Crystal & Space group & System & Method & Remark & Result \\
\hline
Cl4 Cs1 Pd1 Rb1 & #47 & - & r2SCAN+SOC & doubtful & reciprocal of the direction-averaged inverse hole effective mass 4.528 m0 \\
Ga1 Sc3 Zn2 & #164 & -1.6% biaxial strain in the (0001) plane & PBEsol & without LO-TO splitting & highest optical phonon frequency at Γ 251 cm^-1 \\
As1 Lu1 O1 Zn1 & #166 & - & PBEsol & - & cell volume per atom 16.4 Å^3/atom \\
Ag2 Ge1 Sn1 & #123 & - & SCAN+rVV10 & - & calculated bandgap energy 0.00 eV \\